With transition-state theory on rev-vdW-DF2//r²SCAN+rVV10, we obtain for the reaction O-Si(SiCl3)Cl2* + tBuOH → O-Si(SiCl3)Cl(OtBu)* + HCl (co-reactant's ligand exchange; following O-H* + Si2Cl6 → O-Si(SiCl3)Cl2* + HCl; the grafted Si is bonded to one O of the surface; SiCl3 = trichlorosilyl) on α-cristobalite SiO2(101) with 4.9 single silanols per nm² (1.63 nm² cell) (remark: r2SCAN+rVV10 missed its lab check on barriers; a higher saddle may lie on the way) a log10(k_f/s⁻¹) at 100 °C starting from the adsorbed pre-reaction complex of 3.4, a log10(k_f/s⁻¹) at 200 °C starting from the adsorbed pre-reaction complex of 5.3, a log10(k_f/s⁻¹) at 300 °C starting from the adsorbed pre-reaction complex of 6.5 and a log10(k_f/s⁻¹) at 400 °C starting from the adsorbed pre-reaction complex of 7.4.